First-principles data

PBEsol gives MgScIrNi (space group F-43m) an E_f of -0.53 eV atom⁻¹.
PBEsol predicts that cubic InRhNiHf (space group F-43m) has an E_f of -0.57 eV atom⁻¹.
AM05 gives MgIn2Te4 (space group I-42m) (remark: doubtful: it includes the strain energy of another functional's geometry) an E_f of -0.44 eV atom⁻¹.
PET-OMAD-S (machine-learned potential) predicts that rhombohedral ZnBe6S2Se5 (space group R3m) has an E_f of -0.84 eV atom⁻¹.
MS-B86bl predicts that cubic Al8NiCu3 (space group Pm-3m) has an E_f of -0.26 eV atom⁻¹.
PET-MAD-S 1.6 (machine-learned potential) gives monoclinic Al2Na2STeSe2 (space group C2) an E_f of -1.19 eV atom⁻¹.
r2SCAN gives rhombohedral MoSiC2 (space group R3m) an E_f of 0.21 eV atom⁻¹.
r2SCAN gives tetragonal CaEu4Ba (space group P4/mmm) an E_f of -0.01 eV atom⁻¹.